{"compound": "diamond cubic silicon", "space_group": "Fd-3m, no. 227", "system": "point defect Ca_i, charge 0, spin 1, about C3v symmetry, nucleus: Si with 4 Si at 2.33 to 2.49 Å and 1 Ca at 2.82 Å, 2.82 Å from the atom with the most spin, mean of 3 alike", "method": "DFT-HSE06", "remark": "probably depends on the cell's size; rough, as it's sensitive to the k-mesh; the isotropic part lacks core polarization", "principal ²⁹Si hyperfine value (smallest in size) [MHz]": 1.60, "principal ²⁹Si hyperfine value (middle in size) [MHz]": 3.25, "principal ²⁹Si hyperfine value (largest in size) [MHz]": -4.02}
{"compound": "H2S/zb-ZnS(110) (one molecule per top-layer Zn, 1/3 dissociated into SH and H)", "system": "band of the bend of SH bonded to Si and Zn (the lower in wavenumber of 2 such; one mode per cell) at the reacting site after the step S-H* + SiMe3(NMe2) → S-SiMe3* + HNMe2, 1.2 nm² surface cell", "method": "DFT-PBEsol", "remark": "not checked against measurements; the product may have lower forms; rough, from few k-points", "infrared intensity (per cell, summed over both in-plane directions) [km/mol]": 52}